At the r2SCANh level, GeCSi10 (Cm) shows a calculated direct band gap of 0.613 eV.
According to PBEsol, CuGaOSe (P3m1) has a heat of formation of -0.61 eV/atom.
At the PBE level, cubic LuAu2In (Fm-3m) (under biaxial strain of +3% in the (001) plane, other dimensions fixed) shows a DOS near E_F (about ±0.2 eV) of 0.435 states/eV per atom, a ⟨v_F⟩ of 8.830 10⁵ m/s, an E_strain of 20.03 meV per atom and a ⟨σ_∥⟩ (tension positive) of 5.073 GPa.
At the PBEsol level, tetragonal Ca4NSbBr2 (I-4m2) (at 2 GPa) shows a calculated band gap E_g of 1.27 eV.